Crystal, Functional, Remark, Decadic logarithm of the reaction rate constant in cm³ per molecule per second at 100 °C in the high-pressure limit, Decadic logarithm of the reaction rate constant in cm³ per molecule per second at 200 °C in the high-pressure limit, Decadic logarithm of the reaction rate constant in cm³ per molecule per second at 300 °C in the high-pressure limit, Decadic logarithm of the reaction rate constant in cm³ per molecule per second at 400 °C in the high-pressure limit
the gas-phase protolysis Si(CH3)4 + CH3SH → Si(CH3)3(SCH3) + CH4, transition-state theory with Eckart tunneling on CCSD(T)//ωB97X-D3(BJ), the same calculation in ωB97M-V missed its lab check on rates, -46.4, -39.6, -35.1, -31.9